First-principles data

At the DFT-HSE06 level, HfNbC2 in R3m (on the lattice of TiNbC2) (remark: without LO-TO splitting) shows a maximum zone-center phonon frequency (no LO-TO splitting) of 806 1/cm.